First-principles data

At the r2SCAN+rVV10 level, Cmc21 Rb2S3(010) on P63mc GaN(11-20) shows an interface separation energy of 0.73 J m⁻², a minimum interfacial distance of 2.47 Å and an interface dipole (ID) of -2.83 eV. According to r2SCAN+rVV10, tetragonal titanium diantimonide (110)/rhombohedral indium fluoride (11-20) (remark: this method failed a lab check: work of separation) has an interface separation energy of 2.00 J m⁻². According to r2SCAN+rVV10, the bismuth(0001)–tantalum hemicarbide (01−11) interface has a work of interfacial separation per unit area of 1.33 J m⁻², a work of adhesion (lesser of the work of separation and twice the metal surface energy) of 0.62 J m⁻², a wetting angle of 0 ° and an equilibrium interfacial distance d_0 of 2.40 Å. According to r2SCAN+rVV10, R-3m NaInS2(10-14) on C2/c CaGa4O7(110) has an interface separation energy of 1.23 J m⁻², a minimum interfacial distance of 2.11 Å and an interface dipole (ID) of -0.28 eV.